{"compound": "CaMgFe4O6", "space_group": "C2/m", "method": "MACE-MPA-0 (machine-learned potential)", "remark": "doubtful: the cell and its end members may not have kept one structure", "MgFe2O3–CaFe2O3 mixing energy (Immm endmembers as reference) [meV/atom]": -0.286}